Simulation summary

gaseous Co(SiH3)(CO), name: carbonyl(silyl)cobalt; binary-encounter-Bethe (BEB) theory on G0W0 levels//ωB97X-D3(BJ) (remark: not checked against measurements); Maxwellian electron-impact ionization rate coefficient at T_e = 2 eV: 6e-16 m³/s; Maxwellian electron-impact ionization rate coefficient at T_e = 3 eV: 3.9e-15 m³/s; Maxwellian electron-impact ionization rate coefficient at T_e = 5 eV: 2.1e-14 m³/s; Maxwellian electron-impact ionization rate coefficient at T_e = 10 eV: 9.2e-14 m³/s
gaseous AlMe(Me-amd), name: (N,N'-dimethylacetamidinato)(methyl)aluminium; binary-encounter-Bethe (BEB) theory on G0W0 levels//ωB97X-D3(BJ) (remark: not checked against measurements); Maxwellian electron-impact ionization rate coefficient at T_e = 2 eV: 1.7e-15 m³/s; Maxwellian electron-impact ionization rate coefficient at T_e = 3 eV: 8.5e-15 m³/s; Maxwellian electron-impact ionization rate coefficient at T_e = 5 eV: 4e-14 m³/s; Maxwellian electron-impact ionization rate coefficient at T_e = 10 eV: 1.8e-13 m³/s
gaseous NiCl(OH), name: chloro(hydroxo)nickel; binary-encounter-Bethe (BEB) theory on Hartree-Fock orbitals with an ωB97M-V threshold (remark: not checked against measurements); Maxwellian electron-impact ionization rate coefficient at T_e = 2 eV: 1e-16 m³/s; Maxwellian electron-impact ionization rate coefficient at T_e = 3 eV: 1.1e-15 m³/s; Maxwellian electron-impact ionization rate coefficient at T_e = 5 eV: 8.1e-15 m³/s
gaseous TaCl(NMe2), name: chloro(dimethylamido)tantalum; binary-encounter-Bethe (BEB) theory on G0W0 levels//ωB97X-D3(BJ) (remark: not checked against measurements; a ground state's spin is unsure; spin-contaminated); Maxwellian electron-impact ionization rate coefficient at T_e = 2 eV: 1.9e-15 m³/s; Maxwellian electron-impact ionization rate coefficient at T_e = 3 eV: 9.2e-15 m³/s; Maxwellian electron-impact ionization rate coefficient at T_e = 5 eV: 4e-14 m³/s; Maxwellian electron-impact ionization rate coefficient at T_e = 10 eV: 1.6e-13 m³/s
gaseous MnCp(CO)2(NH3), name: amminedicarbonyl(cyclopentadienyl)manganese; binary-encounter-Bethe (BEB) theory on G0W0 levels//ωB97X-D3(BJ) (remark: not checked against measurements); Maxwellian electron-impact ionization rate coefficient at T_e = 2 eV: 1.5e-15 m³/s; Maxwellian electron-impact ionization rate coefficient at T_e = 3 eV: 8.1e-15 m³/s; Maxwellian electron-impact ionization rate coefficient at T_e = 5 eV: 4.1e-14 m³/s; Maxwellian electron-impact ionization rate coefficient at T_e = 10 eV: 1.9e-13 m³/s
gaseous WO2Me, name: methyldioxotungsten; binary-encounter-Bethe (BEB) theory on G0W0 levels//ωB97X-D3(BJ) (remark: not checked against measurements); Maxwellian electron-impact ionization rate coefficient at T_e = 2 eV: 2.3e-16 m³/s; Maxwellian electron-impact ionization rate coefficient at T_e = 3 eV: 2e-15 m³/s; Maxwellian electron-impact ionization rate coefficient at T_e = 5 eV: 1.4e-14 m³/s; Maxwellian electron-impact ionization rate coefficient at T_e = 10 eV: 7.3e-14 m³/s
gaseous ZnMe(O2CH), name: (formato)(methyl)zinc; binary-encounter-Bethe (BEB) theory on G0W0 levels//ωB97X-D3(BJ) (remark: not checked against measurements); Maxwellian electron-impact ionization rate coefficient at T_e = 2 eV: 1.6e-16 m³/s; Maxwellian electron-impact ionization rate coefficient at T_e = 3 eV: 1.5e-15 m³/s; Maxwellian electron-impact ionization rate coefficient at T_e = 5 eV: 1.1e-14 m³/s; Maxwellian electron-impact ionization rate coefficient at T_e = 10 eV: 6.3e-14 m³/s
gaseous GaMe(OH), name: hydroxo(methyl)gallium; binary-encounter-Bethe (BEB) theory on G0W0 levels//ωB97X-D3(BJ) (remark: not checked against measurements); Maxwellian electron-impact ionization rate coefficient at T_e = 2 eV: 3.6e-16 m³/s; Maxwellian electron-impact ionization rate coefficient at T_e = 3 eV: 2.3e-15 m³/s; Maxwellian electron-impact ionization rate coefficient at T_e = 5 eV: 1.3e-14 m³/s; Maxwellian electron-impact ionization rate coefficient at T_e = 10 eV: 6.1e-14 m³/s
gaseous MoCp2Br2, name: dibromobis(cyclopentadienyl)molybdenum; binary-encounter-Bethe (BEB) theory on G0W0 levels//ωB97X-D3(BJ) (remark: not checked against measurements); Maxwellian electron-impact ionization rate coefficient at T_e = 2 eV: 2.9e-15 m³/s; Maxwellian electron-impact ionization rate coefficient at T_e = 3 eV: 1.6e-14 m³/s; Maxwellian electron-impact ionization rate coefficient at T_e = 5 eV: 8e-14 m³/s; Maxwellian electron-impact ionization rate coefficient at T_e = 10 eV: 3.4e-13 m³/s
gaseous SnF2Br2, name: dibromodifluorotin; binary-encounter-Bethe (BEB) theory on G0W0 levels//ωB97X-D3(BJ) (remark: not checked against measurements); Maxwellian electron-impact ionization rate coefficient at T_e = 2 eV: 1.8e-16 m³/s; Maxwellian electron-impact ionization rate coefficient at T_e = 3 eV: 1.9e-15 m³/s; Maxwellian electron-impact ionization rate coefficient at T_e = 5 eV: 1.5e-14 m³/s; Maxwellian electron-impact ionization rate coefficient at T_e = 10 eV: 8.4e-14 m³/s
gaseous SnCl3(OSiH3), name: trichloro(siloxo)tin; binary-encounter-Bethe (BEB) theory on G0W0 levels//ωB97X-D3(BJ) (remark: not checked against measurements); Maxwellian electron-impact ionization rate coefficient at T_e = 2 eV: 2.5e-16 m³/s; Maxwellian electron-impact ionization rate coefficient at T_e = 3 eV: 2.8e-15 m³/s; Maxwellian electron-impact ionization rate coefficient at T_e = 5 eV: 2.2e-14 m³/s; Maxwellian electron-impact ionization rate coefficient at T_e = 10 eV: 1.3e-13 m³/s
gaseous Li(Me-amd), name: (N,N'-dimethylacetamidinato)lithium; binary-encounter-Bethe (BEB) theory on G0W0 levels//ωB97X-D3(BJ) (remark: not checked against measurements); Maxwellian electron-impact ionization rate coefficient at T_e = 2 eV: 1.1e-15 m³/s; Maxwellian electron-impact ionization rate coefficient at T_e = 3 eV: 6.4e-15 m³/s; Maxwellian electron-impact ionization rate coefficient at T_e = 5 eV: 3.2e-14 m³/s; Maxwellian electron-impact ionization rate coefficient at T_e = 10 eV: 1.5e-13 m³/s
gaseous Ti(OEt), name: ethoxotitanium; binary-encounter-Bethe (BEB) theory on G0W0 levels//ωB97X-D3(BJ) (remark: not checked against measurements; a ground state's spin is unsure); Maxwellian electron-impact ionization rate coefficient at T_e = 2 eV: 1.6e-15 m³/s; Maxwellian electron-impact ionization rate coefficient at T_e = 3 eV: 7.3e-15 m³/s; Maxwellian electron-impact ionization rate coefficient at T_e = 5 eV: 3e-14 m³/s; Maxwellian electron-impact ionization rate coefficient at T_e = 10 eV: 1.1e-13 m³/s
gaseous HfCl3(OEt), name: trichloro(ethoxo)hafnium; binary-encounter-Bethe (BEB) theory on G0W0 levels//ωB97X-D3(BJ) (remark: not checked against measurements); Maxwellian electron-impact ionization rate coefficient at T_e = 2 eV: 3.3e-16 m³/s; Maxwellian electron-impact ionization rate coefficient at T_e = 3 eV: 3.4e-15 m³/s; Maxwellian electron-impact ionization rate coefficient at T_e = 5 eV: 2.6e-14 m³/s; Maxwellian electron-impact ionization rate coefficient at T_e = 10 eV: 1.4e-13 m³/s
gaseous Mo(PhEt)(CO)2, name: dicarbonyl(ethylbenzene)molybdenum; binary-encounter-Bethe (BEB) theory on G0W0 levels//ωB97X-D3(BJ) (remark: not checked against measurements); Maxwellian electron-impact ionization rate coefficient at T_e = 2 eV: 2.6e-15 m³/s; Maxwellian electron-impact ionization rate coefficient at T_e = 3 eV: 1.3e-14 m³/s; Maxwellian electron-impact ionization rate coefficient at T_e = 5 eV: 6e-14 m³/s; Maxwellian electron-impact ionization rate coefficient at T_e = 10 eV: 2.6e-13 m³/s
gaseous TeH(NHtBu), name: (tert-butylamido)hydridotellurium; binary-encounter-Bethe (BEB) theory on G0W0 levels//ωB97X-D3(BJ) (remark: not checked against measurements); Maxwellian electron-impact ionization rate coefficient at T_e = 2 eV: 9.6e-16 m³/s; Maxwellian electron-impact ionization rate coefficient at T_e = 3 eV: 6.2e-15 m³/s; Maxwellian electron-impact ionization rate coefficient at T_e = 5 eV: 3.4e-14 m³/s; Maxwellian electron-impact ionization rate coefficient at T_e = 10 eV: 1.6e-13 m³/s
gaseous AlH2(nBu), name: butyldihydridoaluminium; binary-encounter-Bethe (BEB) theory on G0W0 levels//ωB97X-D3(BJ) (remark: not checked against measurements); Maxwellian electron-impact ionization rate coefficient at T_e = 2 eV: 3.7e-16 m³/s; Maxwellian electron-impact ionization rate coefficient at T_e = 3 eV: 3.3e-15 m³/s; Maxwellian electron-impact ionization rate coefficient at T_e = 5 eV: 2.2e-14 m³/s; Maxwellian electron-impact ionization rate coefficient at T_e = 10 eV: 1.1e-13 m³/s
gaseous RuBr(CO)3, name: bromotricarbonylruthenium; binary-encounter-Bethe (BEB) theory on G0W0 levels//ωB97X-D3(BJ) (remark: not checked against measurements); Maxwellian electron-impact ionization rate coefficient at T_e = 2 eV: 7.3e-16 m³/s; Maxwellian electron-impact ionization rate coefficient at T_e = 3 eV: 5.1e-15 m³/s; Maxwellian electron-impact ionization rate coefficient at T_e = 5 eV: 2.9e-14 m³/s; Maxwellian electron-impact ionization rate coefficient at T_e = 10 eV: 1.4e-13 m³/s
gaseous MoO2Cl2(AsH3), name: (arsine)dichlorodioxomolybdenum; binary-encounter-Bethe (BEB) theory on G0W0 levels//ωB97X-D3(BJ) (remark: not checked against measurements); Maxwellian electron-impact ionization rate coefficient at T_e = 2 eV: 3.2e-16 m³/s; Maxwellian electron-impact ionization rate coefficient at T_e = 3 eV: 3.1e-15 m³/s; Maxwellian electron-impact ionization rate coefficient at T_e = 5 eV: 2.3e-14 m³/s; Maxwellian electron-impact ionization rate coefficient at T_e = 10 eV: 1.3e-13 m³/s
gaseous WO2(NEt2)2, name: bis(diethylamido)dioxotungsten; binary-encounter-Bethe (BEB) theory on Hartree-Fock orbitals with an ωB97M-V threshold (remark: not checked against measurements); Maxwellian electron-impact ionization rate coefficient at T_e = 2 eV: 5.3e-16 m³/s; Maxwellian electron-impact ionization rate coefficient at T_e = 3 eV: 4.3e-15 m³/s; Maxwellian electron-impact ionization rate coefficient at T_e = 5 eV: 3.1e-14 m³/s; Maxwellian electron-impact ionization rate coefficient at T_e = 10 eV: 1.8e-13 m³/s
gaseous RuHF2, name: difluorohydridoruthenium; binary-encounter-Bethe (BEB) theory on G0W0 levels//ωB97X-D3(BJ) (remark: not checked against measurements); Maxwellian electron-impact ionization rate coefficient at T_e = 2 eV: 1e-16 m³/s; Maxwellian electron-impact ionization rate coefficient at T_e = 3 eV: 1e-15 m³/s; Maxwellian electron-impact ionization rate coefficient at T_e = 5 eV: 8e-15 m³/s; Maxwellian electron-impact ionization rate coefficient at T_e = 10 eV: 4.7e-14 m³/s
gaseous GeH2(NMe2), name: (dimethylamido)dihydridogermanium; binary-encounter-Bethe (BEB) theory on G0W0 levels//ωB97X-D3(BJ) (remark: not checked against measurements); Maxwellian electron-impact ionization rate coefficient at T_e = 2 eV: 6.7e-16 m³/s; Maxwellian electron-impact ionization rate coefficient at T_e = 3 eV: 4.1e-15 m³/s; Maxwellian electron-impact ionization rate coefficient at T_e = 5 eV: 2.2e-14 m³/s; Maxwellian electron-impact ionization rate coefficient at T_e = 10 eV: 1e-13 m³/s
gaseous TiMeCl2, name: dichloro(methyl)titanium; binary-encounter-Bethe (BEB) theory on G0W0 levels//ωB97X-D3(BJ) (remark: not checked against measurements); Maxwellian electron-impact ionization rate coefficient at T_e = 2 eV: 3e-16 m³/s; Maxwellian electron-impact ionization rate coefficient at T_e = 3 eV: 2.8e-15 m³/s; Maxwellian electron-impact ionization rate coefficient at T_e = 5 eV: 1.9e-14 m³/s; Maxwellian electron-impact ionization rate coefficient at T_e = 10 eV: 9.9e-14 m³/s
gaseous SiClBrI, name: bromochloroiodosilyl radical; binary-encounter-Bethe (BEB) theory on G0W0 levels//ωB97X-D3(BJ) (remark: not checked against measurements); Maxwellian electron-impact ionization rate coefficient at T_e = 2 eV: 6.2e-16 m³/s; Maxwellian electron-impact ionization rate coefficient at T_e = 3 eV: 4.8e-15 m³/s; Maxwellian electron-impact ionization rate coefficient at T_e = 5 eV: 2.9e-14 m³/s; Maxwellian electron-impact ionization rate coefficient at T_e = 10 eV: 1.3e-13 m³/s
gaseous Hf(OMe), name: methoxohafnium; binary-encounter-Bethe (BEB) theory on Hartree-Fock orbitals with an ωB97M-V threshold (remark: not checked against measurements; its ionization threshold is unsure); Maxwellian electron-impact ionization rate coefficient at T_e = 2 eV: 2.9e-15 m³/s; Maxwellian electron-impact ionization rate coefficient at T_e = 5 eV: 3.9e-14 m³/s
gaseous Te(NEtMe)2, name: bis(ethylmethylamido)tellurium; binary-encounter-Bethe (BEB) theory on Hartree-Fock orbitals with an ωB97M-V threshold (remark: not checked against measurements); Maxwellian electron-impact ionization rate coefficient at T_e = 2 eV: 1.2e-15 m³/s; Maxwellian electron-impact ionization rate coefficient at T_e = 3 eV: 7.1e-15 m³/s; Maxwellian electron-impact ionization rate coefficient at T_e = 5 eV: 3.9e-14 m³/s; Maxwellian electron-impact ionization rate coefficient at T_e = 10 eV: 1.8e-13 m³/s
gaseous BCl3(AsH3), name: (arsine)trichloroboron; binary-encounter-Bethe (BEB) theory on G0W0 levels//ωB97X-D3(BJ) (remark: not checked against measurements); Maxwellian electron-impact ionization rate coefficient at T_e = 2 eV: 4.1e-16 m³/s; Maxwellian electron-impact ionization rate coefficient at T_e = 3 eV: 3.7e-15 m³/s; Maxwellian electron-impact ionization rate coefficient at T_e = 5 eV: 2.5e-14 m³/s; Maxwellian electron-impact ionization rate coefficient at T_e = 10 eV: 1.3e-13 m³/s
gaseous (CH2SiH2)2, name: 1,3-disilacyclobutane; binary-encounter-Bethe (BEB) theory on G0W0 levels//ωB97X-D3(BJ) (remark: not checked against measurements); Maxwellian electron-impact ionization rate coefficient at T_e = 2 eV: 3.6e-16 m³/s; Maxwellian electron-impact ionization rate coefficient at T_e = 3 eV: 3.1e-15 m³/s; Maxwellian electron-impact ionization rate coefficient at T_e = 5 eV: 2.1e-14 m³/s; Maxwellian electron-impact ionization rate coefficient at T_e = 10 eV: 1.1e-13 m³/s
gaseous CrO2Cl, name: chlorodioxochromium; binary-encounter-Bethe (BEB) theory on G0W0 levels//ωB97X-D3(BJ) (remark: not checked against measurements); Maxwellian electron-impact ionization rate coefficient at T_e = 2 eV: 9.8e-17 m³/s; Maxwellian electron-impact ionization rate coefficient at T_e = 3 eV: 1.1e-15 m³/s; Maxwellian electron-impact ionization rate coefficient at T_e = 5 eV: 9.1e-15 m³/s; Maxwellian electron-impact ionization rate coefficient at T_e = 10 eV: 5.5e-14 m³/s
gaseous SnF(OH)3, name: fluorotrihydroxotin; binary-encounter-Bethe (BEB) theory on G0W0 levels//ωB97X-D3(BJ) (remark: not checked against measurements); Maxwellian electron-impact ionization rate coefficient at T_e = 2 eV: 7.7e-17 m³/s; Maxwellian electron-impact ionization rate coefficient at T_e = 3 eV: 9.5e-16 m³/s; Maxwellian electron-impact ionization rate coefficient at T_e = 5 eV: 8.4e-15 m³/s; Maxwellian electron-impact ionization rate coefficient at T_e = 10 eV: 5.5e-14 m³/s
gaseous CFClI, name: chlorofluoroiodomethyl radical; binary-encounter-Bethe (BEB) theory on G0W0 levels//ωB97X-D3(BJ) (remark: not checked against measurements); Maxwellian electron-impact ionization rate coefficient at T_e = 2 eV: 3.6e-16 m³/s; Maxwellian electron-impact ionization rate coefficient at T_e = 3 eV: 2.8e-15 m³/s; Maxwellian electron-impact ionization rate coefficient at T_e = 5 eV: 1.7e-14 m³/s; Maxwellian electron-impact ionization rate coefficient at T_e = 10 eV: 8.2e-14 m³/s
gaseous S3, name: trisulfur; binary-encounter-Bethe (BEB) theory on Hartree-Fock orbitals with an ωB97M-V threshold (remark: not checked against measurements); Maxwellian electron-impact ionization rate coefficient at T_e = 2 eV: 5.4e-16 m³/s; Maxwellian electron-impact ionization rate coefficient at T_e = 3 eV: 3.8e-15 m³/s; Maxwellian electron-impact ionization rate coefficient at T_e = 5 eV: 2.1e-14 m³/s